Task: estimate the r²SCAN result for CdIn2Zr2S8 in Imm2, #44.
Answer: ρ_calc 4.17 g/cm³, ΔE vs. competing phases 51 meV atom⁻¹ and E_coh 4.36 eV atom⁻¹